Calculated properties

When an ordered monolayer of the thiol C6H6S (R-SH → RS* + ½ H2, R = phenyl) on pristine (111) facet of Ag (molecular coverage 3.97 nm⁻², 2 per periodic cell) is calculated with rev-vdW-DF2 (remark: not checked against measurements), the work function of the bare surface is 4.79 eV.

We ran HSE06 on r2SCAN geometries on a Ga atom (bonded to 4 O; 2.71 Å from the defect) at interstitial H (charge -1; as H on metal; nearest metals Zn at 1.6 Å, Zn at 1.7 Å, Ga at 2.7 Å, In at 2.9 Å and In at 3.3 Å) in a-InGaZnO₄ obtained at a quenching rate of 3 K ps⁻¹ (remark: such values missed their lab check; a learned potential made the glass; usually not the lowest form at this charge) and found that its C_Q(⁷¹Ga) is 20.2 MHz.

When Irᵢ in silicon (overall spin moment 1 μB when the defect charge is 0, 0 μB when it is -1) is calculated with HSE06 hybrid DFT (remark: such values missed their lab check), the Franck–Condon relaxation energy in charge state 0 after a vertical transition from charge state -1 is 0.19 eV, the Huang–Rhys factor for lattice relaxation after the charge-state change -1 → 0, evaluated in charge state 0 is 17, the accepting-mode phonon energy ħΩ for charge state 0, along the 0/-1 configuration coordinate is 11 meV, the Franck–Condon relaxation energy in charge state -1 after a vertical transition from charge state 0 is 0.19 eV, the Huang–Rhys factor for lattice relaxation after the charge-state change 0 → -1, evaluated in charge state -1 is 18 and the accepting-mode phonon energy ħΩ for charge state -1, along the 0/-1 configuration coordinate is 11 meV.

We ran transition-state theory on ωB97M(2)//PBE0-D3(BJ) on the gas-phase reaction Ti(NiPr2)4 → TiH(NiPr2)3 + iPrN=CMe2 (remark: not checked against measurements) and found that its common logarithm of the unimolecular rate coefficient in the high-pressure limit (s⁻¹), 200 °C is -7.8, its common logarithm of the unimolecular rate coefficient in the high-pressure limit (s⁻¹), 300 °C is -4.1 and its common logarithm of the unimolecular rate coefficient in the high-pressure limit (s⁻¹), 400 °C is -1.4.

We ran transition-state theory on rev-vdW-DF2//r2SCAN+rVV10 on MoO2Cl2 adsorbed on a full inhibitor layer of 1,2-ethanedithiol (bound by ethanedithiol + OH* → C2H5S2* + H2O; 2.7 per nm²) on a-Al₂O₃ with an OH site density of 7.2 sites/nm² (1.11 nm² slab cell, gas phase at 10 Pa) (remark: not checked against measurements; one patch of a glass that a learned potential made; the slab has a lower form; with estimated vibrations) and found that its log10 of the fractional coverage of physisorbed or chemisorbed intact molecules in equilibrium with the gas at 400 °C, not counting reactions is -8.3.

When Ta at the symmetric (20-21)[1-210] tilt GB in Ru (hcp) (1.39 solute atoms/nm²) is calculated with GGA-PBEsol (remark: the same calculation in r2SCAN missed its lab check), the solute segregation energy from its most stable site in bulk Ru to the most favourable segregation site (negative for exothermic segregation) is -0.57 eV.

When gaseous AlO2⁻ (singlet, anion of: aluminium dioxide) is calculated with ωB97X-D3(BJ), the Al(center)–O(ligand) distance is 1.630 Å and the O–Al–O interatomic angle is 180 deg.

We ran ωB97X-D3(BJ) on the gas-phase insertion Al(CH3)2Cl + SiCl2 → Al(SiCl2CH3)(CH3)Cl and found that its reaction entropy change ΔS at 298 K and a pressure of 1 bar is -154.9 J/(mol K) and its ΣZPE(products) − ΣZPE(reactants) is 9.0 kJ mol⁻¹.

When an In atom (with a share of the trapped electrons; neighbours O at 2.13, 2.14 and 2.26 Å; nearest metal Zn at 2.57 Å; 2.4 Å from the defect) at interstitial H (charge -1; as a hydroxyl; nearest metals In at 2.4 Å, In at 2.5 Å, Ga at 2.6 Å, Zn at 2.7 Å and Zn at 2.8 Å) in amorphous In-Ga-Zn-O (In:Ga:Zn = 3:1:2) is calculated with LAK on r2SCAN geometries (remark: such values missed their lab check, which had only other elements; a learned potential made the glass; metals trap two of the electrons, and in HSE06 such forms are almost never as stable as charge +1), the nuclear quadrupole interaction constant C_Q(¹¹⁵In) is -419 MHz and the electric-field-gradient (EFG) asymmetry η is 0.52.

We ran rev-vdW-DF2 on the O penetration TS at Al₃Ti(110) (Al-terminated) (10.0 O/nm² (7/cell), weakest-bound adatom, surface ↔ subsurface (≤ 2.15 Å deep), most stable site of each, rest on the surface) (remark: the layer reconstructs the surface, and other reconstructions may be lower) and found that its largest O-induced displacement of a host atom (all O atoms in the cell combined) is 0.89 Å and its O-induced host strain energy (supercell total for all O atoms) is 1.48 eV.

When a neutral Si vacancy in NiSi in Pnma (rich limits set by the pure elements or spontaneous vacancies, ignoring other compounds) is calculated with RPBE on r2SCAN geometries (remark: not checked against measurements), the formation energy under Ni-rich conditions is 0.56 eV and the formation energy under Si-rich conditions is 1.49 eV.

When an antiparallel bilayer of PtSe2 on GaSe sliding from AbbA BaC to AbbA CbA stacking (sites labeled bottom to top, uppercase for anions and lowercase for cations, strained to the same lattice parameter) is calculated with HSE06-D3(BJ) on r2SCAN+rVV10 geometries (remark: not checked against measurements), the Δ(V_vac,top − V_vac,bottom) is -69.8 mV and the switchable 2D sheet polarization (half the size of the change in dipole per area normal to the plane) is 0.309 pC/m.

We ran r2SCAN meta-GGA on a free-standing wire, 1.04 nm across and running along [110], of molybdenum in Im-3m, No. 229 (24 atoms per unit cell, T = 300 K, transport along the wire axis) (remark: not checked against measurements; magnetic here, unlike the bulk, perhaps spuriously) and found that its ballistic conductance is 7.45 G₀, its ballistic electrical conductance divided by cross-section area is 0.683 ×10¹⁵ S/m², its (G_bal/A)/(G_bal/A)_bulk is 0.594, its electrical conductivity normalized to the bulk value for the same constant relaxation time is 0.262 and its majority-spin ballistic conductance fraction G_maj/(G_maj + G_min) is 52 %.

We ran r2SCAN on r2SCAN+rVV10 geometries on a surface Rh atom (bonded to 9 Rh, and to S of the adsorbate; 0.1 Å above the adsorbate-free surface's top heavy atom) beside reacted H2S (split into S (on Rh) and 2 × H (on Rh)) on bare Rh(111) (coverage 1.01 per nm²) (remark: other products may be lower) and found that its Q_Bader of Rh (ground state) is 0.02 e and its final-state Bader charge of Rh, including the core-hole charge is -0.10 e.

When Y-doped layered hexagonal GaN (8.33% of cation sites, layers held flat) (zero stress, one Ga₄₄Y₄N₄₈ special quasirandom structure (SQS)) is calculated with r2SCAN+rVV10, the mean Bader charge on Ga atoms is 1.69 e, the mean Bader charge on Y atoms is 2.00 e and the mean Bader charge on N atoms is -1.71 e.

When CH3 adsorbed on Al-terminated θ-CuAl2(001) is calculated with detailed balance with unit sticking on rev-vdW-DF2 (remark: this method missed its lab check on binding energies), the log10 of the desorption rate constant in s⁻¹ at 200 °C is -7.6, the log10 of the desorption rate constant in s⁻¹ at 300 °C is -3.6 and the log10 of the desorption rate constant in s⁻¹ at 400 °C is -0.8.

When gaseous Ti(OMe)3 (name: trimethoxotitanium) is calculated with B2GP-PLYP-D3(BJ)//ωB97X-D3(BJ) (remark: not checked against measurements), the vertical IP is 6.64 eV and the IP_ad is 6.43 eV.

We ran optB88-vdW//r2SCAN+rVV10 on the reaction OH* + benzotriazole → C6H4N3* + H2O on a-HfO₂ with an OH site density of 6.7 sites/nm² (1.19 nm² supercell) (remark: r2SCAN+rVV10 missed its lab check on barriers; a lower path may exist; one patch of a glass that a learned potential made; other bonds change too) and found that its transition-state energy relative to the adsorbed state is 0.46 eV and its apparent activation energy relative to the separated reactants is -1.16 eV.

We ran r2SCAN+rVV10 on the reaction Ge-H* + BCl3 → Ge-Cl* + BHCl2 on H-terminated Ge(100)-(2×1), one H per surface dimer atom (1.28 nm² supercell) and found that its Ge–Cl separation at the saddle point for the bond that forms is 2.76 Å, its B–H separation at the saddle point for the bond that forms is 1.25 Å, its d_TS(Ge–H) of the bond cleaved in the reaction is 1.92 Å, its d_TS(B–Cl) of the bond cleaved in the reaction is 1.90 Å, its lower bound on the saddle-point imaginary frequency is 144 cm^-1 and its zero-point vibrational energy (ZPVE) correction to the transition-state energy vs separated reactants is 0.04 eV.

We ran DD-r2SCAN + one-dimensional multiphonon theory with HSE06 coupling on Te_O in β-gallium(III) oxide (3-coordinate O site, mean O–Ga bond length 1.91 Å, spin-only moments 1 μB (charge +1) and 0 μB (charge 0)) (remark: one charge is never the lowest (negative U); the host also self-traps holes; from an extrapolated curve; such values missed their lab check badly, and real capture can be far faster) and found that its direct multiphonon hole capture cross-section at 300 K, charge state 0 is 2.5e-23 cm².

We ran r2SCAN meta-GGA on a Zn atom (bonded to 4 O; 3.73 Å from the defect) at interstitial H (charge -1; as a hydroxyl; nearest metals In at 2.6 Å, In at 2.6 Å, In at 2.6 Å, In at 2.7 Å and In at 3.4 Å) in amorphous In-Ga-Zn-O (In:Ga:Zn = 10:1:1) (remark: such values missed their lab check; a learned potential made the glass; it may ionize in a larger cell; metals trap two of the electrons, and in HSE06 such forms are almost never as stable as charge +1; the sign means little, as η is near 1) and found that its ⁶⁷Zn quadrupole coupling C_Q (eQV_zz/h) is 20.4 MHz and its electric-field-gradient (EFG) asymmetry η is 0.98.

We ran r2SCAN+rVV10 on w-GaN:Sb with Sb at 25% of cation sites (zero external stress, random alloy modelled by one Ga₃₆Sb₁₂N₄₈ SQS, no domain walls) (remark: functionals disagree widely) and found that its e33 (clamped-ion) is -1.04 C/m2 and its ion-relaxation contribution to e33 is 0.73 C/m2.

We ran ωB97X-D3(BJ) on gaseous W(CO)5(NCMe)⁺ (doublet, cation of: (acetonitrile)pentacarbonyltungsten) and found that its ZPE is 2.398 eV.

When Auᵢ in purple gold in Fm-3m, No. 225 (most stable open-site configuration found, dumbbells excluded) is calculated with PBEsol + dilute-defect thermodynamics (remark: not checked against measurements), the Arrhenius formation energy at 300 °C at exact stoichiometry is 1.25 eV, the effective formation energy at 300 °C with 0.2 at.% excess Al is 2.13 eV and the effective formation energy at 300 °C with 0.2 at.% excess Au is 0.35 eV.

We ran HSE06 on r2SCAN geometries on the Ia-3 phase of In₂O₃ in which tungsten substitutes for 6.25% of the indium atoms (1.9×10²¹ dopants per cm³) (ordered neutral dopants, site CN = 6 (O neighbors), undoped-host lattice (r2SCAN), site sym. 2, w/o SOC) (remark: not checked against measurements; another form is close in energy, and other methods may prefer it) and found that its mean energy of the lowest majority-spin W d level in the conduction band (above the valence band edge) is 2.93 eV, its bottom of the lowest majority-spin W d level in the conduction band (above the valence band edge) is 2.87 eV, its top of the lowest majority-spin W d level in the conduction band (above the valence band edge) is 2.99 eV, its occupation of the lowest majority-spin W d state in the CB is 100 % and its share on W of the lowest majority-spin W d level in the conduction band is 72 %.

When the conversion of adsorbed H₂O and adsorbed iodine into adsorbed HI and adsorbed OH on Co/Si-terminated CoSi(100) is calculated with rev-vdW-DF2 (remark: this method missed its lab check), the activation energy relative to the separately adsorbed reactants is 0.71 eV.

When an F atom (bonded to Mo; F-Mo 1.86 Å) of intact adsorbed MoF6 on pristine copper (111) substrate (at a coverage of 1.14/nm²) is calculated with r2SCAN ΔSCF on r2SCAN+rVV10 geometries (remark: its lab check passed, but had no case like this; a charge-transfer final state, so the main line may lie higher), the Fermi-referenced F 1s XPS binding energy calibrated to a single measured peak is 683.06 eV.

We ran transition-state theory on ωB97M-V//r2SCAN+rVV10 with a CCSD(T) cluster correction on the reaction O-H* + SiCl4 → O-SiCl3* + HCl (first ligand exchange) on α-cristobalite SiO2(101) with 4.9 single silanols per nm² (1.63 nm² cell) (remark: r2SCAN+rVV10 missed its lab check on barriers) and found that its log₁₀ of the first-order rate constant for reaction from the adsorbed state, in s⁻¹, at 300 °C is 2.8 and its log₁₀ of the first-order rate constant for reaction from the adsorbed state, in s⁻¹, at 400 °C is 4.1.

When the gas-phase dissociation MoO2Cl(NMe2)⁻ → MoO2Cl⁻ + NMe2 is calculated with ωB97M-V//ωB97X-D3(BJ) (remark: not checked against measurements; a ground state's spin is unsure), the ΔE_diss(0 K) is 2.77 eV.

We ran G₀W₀@r2SCAN + r2SCAN+rVV10 relaxation energies on P on Se's site in GeAsSe in Pnna (remark: not converged with the cell's size; not checked against measurements) and found that its (0/+1) donor level above the valence band is 0.76 eV and its (-1/0) acceptor level above the valence band is 1.19 eV.

We ran optB88-vdW//rev-vdW-DF2 on the reaction SiCl2SiCl3* → SiCl3* + SiCl2* on Co/Si-terminated CoSi2(110) (remark: not checked against measurements) and found that its energy of reaction with all species adsorbed separately is -0.30 eV.

We ran r2SCAN+rVV10 on B-doped layered hexagonal Al₀.₇₅Sc₀.₂₅N (8.33% of cation sites, layers held flat) (film constrained in plane to the (0001) net of the wurtzite phase, equibiaxial strain +2%, alloy modeled by one Al₃₂Sc₁₂B₄N₄₈ SQS) and found that its cell volume normalized per cation site is 20.61 Å3, its c-to-a ratio is 1.361 and its (σ_xx + σ_yy)/2 with z along the plane normal, tensile positive is -4.6 GPa.